First-principles data

Vacancy-assisted Be migration in TiSi in Pnma, orthorhombic (on Si's site, paired with a vacancy of Si, axes b < c < a) was studied in optB86b-vdW on r2SCAN geometries (remark: not checked against measurements), where its solute–vacancy binding energy (positive = attractive) equals -0.07 eV.
Al(CH₃)_ads → Al_ads + CH₃_ads on Al/Ru-terminated RuAl(110) was studied in rev-vdW-DF2 (remark: this method missed its lab check), where its activation energy from the adsorbed reactant equals 0.88 eV.
A random distribution of Si on the Al sublattice of Al₃Sc in Pm-3m, cubic (2.9 per 100 lattice sites, or 4% of the Al sites) was studied in LDA on PBEsol geometries, where its N(EF) equals 0.36 states/(eV atom).
The V_La-Hf_Al associate in rhombohedral LaAlO₃ in R-3c, rhombohedral (charge -2, atom: O with 1 Al at 1.81 Å, 1 Hf at 1.97 Å and 3 La at 2.71 to 2.78 Å, 2.0 Å from the defect) was studied in DFT (r2SCAN), where its QTAIM atomic charge of O in the ground state equals -1.43 e and its shift in the QTAIM atomic charge of O from its value in the defect-free crystal equals 0.12 e.
Within DFT (r2SCAN), N on O's site in amorphous In-Ga-Zn oxide (In:Ga:Zn = 2:2:1) (at an O site originally bonded to Ga at 1.85 Å, Ga at 1.86 Å, In at 2.25 Å) (remark: a learned potential made the glass; not checked against measurements, and a related check on crystals missed; a single hole may be bound too weakly; one site in one model; includes a lasting rearrangement of the glass) is found to have an E_CBM - E(0/-) of 0.27 eV.
Within r2SCAN+rVV10, a free-standing (100) film of 6 cation layers cut from antipolar orthorhombic (Pbca) ZrO2 (indexed on a 10.1 × 5.3 × 5.1 Å cell, with 2 × (O replaced by NH) on each face per 27 Å² cell) (remark: not checked against measurements; the bare film is only metastable; sensitive to the arrangement of H) is found to have a Δ(E_vac − E_VBM) relative to the bare film (bulk VBM, mean of the two faces) of -1.47 eV.
A Si atom (in BrSi; bonded to Br, and to 4 Co of the surface) of reacted SiBr4 (split into BrSi (on Co) and 3 × Br (on Co)) on pristine cobalt (0001) substrate (coverage 1.19 per nm²) was studied in RPBE ΔSCF on r2SCAN+rVV10 geometries (remark: not checked against measurements; other products may be lower), where its XPS chemical shift of Si 2p3/2 vs. Si bonded to 4 Br in SiBr₄(g) (adsorbate-free surface work function added) equals -4.93 eV.
Within DFT (r2SCAN), a Ga atom (bonded to 5 O; 2.75 Å from the defect) at interstitial H (charge +1; as a hydroxyl; nearest metals Ga at 2.3 Å, Ga at 2.6 Å, Ga at 2.7 Å, Ga at 2.7 Å and Ga at 2.9 Å) in non-crystalline Ga₂O₃ (remark: such values missed their lab check; a learned potential made the glass) is found to have a ⁷¹Ga quadrupole coupling C_Q (eQV_zz/h) of 18.5 MHz and an EFG asymmetry parameter η of 0.28.